monoclinic C2Si3 [Cm, #8], substitutional B on the Si site (site 2 of 6), dopant: B, 4.17% by GFN1-xTB (tight binding) => density of states within about 0.4 eV of the Fermi level 0.056 states/eV per atom
Al3BiAsSb [P3m1], Zn substituting for Al (next to 1 As and 3 Sb), 1 in 12 by r2SCAN => lattice constant a 4.260 Å, lattice constant c 10.62 Å, mean distance from the doped site to its 4 nearest neighbours 2.572 Å, change in volume per atom -0.752 %